First-principles data

crystal, symmetry, system, theory, result
ZnAl2Se4, -, "sheet, on the lattice of ZnAl2S4", HSE06@PBE, ionization energy 4.72 eV
hexagonal YGa2, "P6/mmm, #191", -, GGA-PBEsol, density of states at the Fermi level 0.414 states/eV per atom; mean Fermi velocity 6.371 10⁵ m/s